Simulation summary

According to r²SCAN, Ti5AlSb3 (P63/mcm, hexagonal) has a formation energy of -0.6 eV/atom.

According to GGA-PBE, Ce2ScB4 (R-3m, rhombohedral) has a bulk modulus of 89 GPa.